Computed values

| Crystal | System | Functional | Remark | γ_DW (shear, Frenkel-Kontorova) [eV/nm] | Tensile-type domain boundary energy (Frenkel-Kontorova) [eV/nm] | Width of a tensile domain wall in the Frenkel–Kontorova model [nm] |
|---|---|---|---|---|---|---|
| MoSSe bilayer undergoing AbA BcB → AbA CaC interlayer sliding, layers Se-Mo-S (lower) and S-Mo-Se (upper) counted from the bottom | at 2 GPa vertical pressure, sites listed from the bottom up, capitals for anions | DFT (LDA) | not checked against measurements | 1.416 | 2.263 | 4.20 |
| a bilayer of WSSe (S-W-Se from the bottom) on WSSe (Se-W-S from the bottom) sliding from AbA BcB to AbA CaC stacking | at -4% biaxial strain, sites lettered from the bottom, anions in capitals | optB86b-vdW | not checked against measurements; sensitive to the choice of valence shells | 1.060 | 1.660 | 7.62 |